r²SCAN gives TaZn2Al in P4/mmm an absorptive part of the interband relative permittivity at 0.5 eV of 15, an absorptive part of the interband relative permittivity at 0.75 eV of 13, an absorptive part of the interband relative permittivity at 1 eV of 9.0, an absorptive part of the interband relative permittivity at 1.25 eV of 8.7, an absorptive part of the interband relative permittivity at 1.5 eV of 11 and an absorptive part of the interband relative permittivity at 2 eV of 17.